Computed values

(110) Pb2SSe surface [#123], 9.2 Å slab
functional: revPBE
electron affinity (EA): 3.47 eV

(010) Au2O3 surface [#43], 9.7 Å slab
functional: DFT-PBE
electron affinity (EA): 6.34 eV

(010) Nb2O5 surface [#59], 12.9 Å slab
functional: PBE0@PBE
electron affinity (EA): 3.55 eV
lab value: Nb2O5 (phase not stated): electron affinity = 4.33 eV

zinc-blende CdS [F-43m], (110) surface, 18.5 Å film
functional: HSE06@PBE
electron affinity (EA): 4.36 eV
lab value: CdS (P63mc): electron affinity = 4.5 eV (n-type)

Ga4TeSe3 [#10], nanosheet, 1-layer
functional: PBEsol+D3(BJ)
remark: doubtful
electron affinity (EA): 3.64 eV

(11-20) PbCdSeTe surface [#160], 8.7 Å slab
functional: DFT-PBE
electron affinity (EA): 3.45 eV

InGa4P5 [Imm2], (100) surface, 4.0 Å film
functional: HSE06@PBE
electron affinity (EA): 3.44 eV

β-Ga2Se3 [Cc], (010) surface, 5.8 Å film
functional: DFT-PBE
electron affinity (EA): 3.98 eV

BN, S at the N position (SN) in a sheet, 1 out of 16
functional: DFT (r2SCAN)
remark: doubtful
electron affinity (EA): 2.07 eV

Ge2Si3 [C2/m], (001) surface, 16.0 Å film, hydrogen-capped
functional: AM05
electron affinity (EA): 3.60 eV

(11-20) Si2GeSn surface [#160], H-capped slab of thickness 6.1 Å
functional: revPBE
electron affinity (EA): 3.12 eV

B4PN3, sheet
functional: DFT-PBE
electron affinity (EA): 2.43 eV

geikielite (MgTiO3) [#148], (0001)-oriented surface, 13.9 Å slab
functional: DFT-PBEsol
electron affinity (EA): 2.39 eV

(11-20) Al2AsSb surface [#156], 6.3 Å slab
functional: DFT-PBEsol
electron affinity (EA): 4.42 eV

HgCd2ZnO4 [P3m1], (11-20) surface, 6.9 Å film
functional: vdW-DF2
electron affinity (EA): 5.12 eV

alpha-ZrNI, nanosheet, 2L
functional: r²SCAN+D3(BJ)
electron affinity (EA): 4.42 eV

(100) SnSiO4 surface [#31], 5.9 Å slab
functional: DFT (r2SCAN)
electron affinity (EA): 5.84 eV

(010) GeSiO4 surface [#65], 9.2 Å slab
functional: DFT (LDA)
electron affinity (EA): 5.90 eV

(010) HfZrO4 surface [#11], 7.1 Å slab
functional: DFT-PBE
electron affinity (EA): 2.24 eV

(010) Al2InGa2P3As2 surface [#8], 4.0 Å slab
functional: DFT-PBE
electron affinity (EA): 3.67 eV

(001) CdAs surface [#61], 8.2 Å slab
functional: PBE+D4
electron affinity (EA): 3.76 eV

WMoO4 [Cm], sheet, 1 layer
functional: HSE06@PBE
electron affinity (EA): 4.97 eV

(010) NaLiY2Se4 surface [#12], 8.1 Å slab
functional: HSE06@PBE
electron affinity (EA): 2.48 eV

HfZrS2TeSe, sheet
functional: hybrid DFT (HSE06)
electron affinity (EA): 5.04 eV

(100) AlGa2N3 surface [#44], 9.5 Å slab
functional: PBE+D3(BJ)
electron affinity (EA): 3.73 eV

BP, nanosheet
functional: DFT-PBE
electron affinity (EA): 4.23 eV

InGaSe2, nanosheet
functional: DFT-PBEsol
electron affinity (EA): 4.20 eV

In3Ga2P3As2 [R3m], (11-20) surface, 8.2 Å film
functional: HSEsol
electron affinity (EA): 3.79 eV

(010) Ge2Sc2SeTe4 surface [#8], 5.8 Å slab
functional: DFT (r2SCAN)
electron affinity (EA): 3.65 eV

(11-20) NaYO2 surface [#166], 5.1 Å slab
functional: HSE06@PBE
electron affinity (EA): 1.74 eV

(11-20) In2Ga3As4Sb surface [#160], 6.3 Å slab
functional: DFT-PBEsol
electron affinity (EA): 4.68 eV

PbSe, (110)-cut slab, ~13 Å thick, outermost Pb replaced by Cd
functional: HSE06@PBE
electron affinity (EA): 4.73 eV